First-principles data

## K3NbO4 (space group P63mc)
r²SCAN results
computed band gap: 4.03 eV

## MgPd2Ag (space group P4/mmm, #123)
r²SCAN results
computed band gap: 0.00 eV

## Tl2HgBr4 (space group P2_1, #4)
HSE results
computed band gap: 3.06 eV

## Cd(NO3)Br (space group Pc)
HSE06+D3 results
computed band gap: 4.48 eV